Computed values

low-density a-InGaZnO4 (ρ = 5.53 g/cm³), In atom (bonded to 4 O; to 5 O without the defect; 2.49 Å from the defect) at an O vacancy (charge 0; the missing O was bonded to 4 In; nearest metals In at 2.0 Å, In at 2.1 Å, In at 2.5 Å, In at 2.5 Å and Ga at 3.5 Å) by HSE06 on r2SCAN geometries (remark: such values missed their lab check, which had only other elements; a learned potential made the glass) -> indium-115 quadrupolar coupling C_Q 299 MHz